* PbSb2O6-type CaSb2O6 in P-31m, trigonal: r2SCAN mean on site force constant (Ca) 104 N/m, mean on site force constant (Sb) 611 N/m, mean on site force constant (O) 239 N/m
* Rh3Pb2Se2 in R-3m: r2SCAN plasma energy 2.6 eV, root mean square Fermi speed 0.35 ×10⁶ m/s, states of both spins at Fermi level 0.41 per eV per atom, electron phonon coupling lambda 0.48, transport electron phonon coupling 0.53, phonon energy below which half of the transport coupling lies 8.2 meV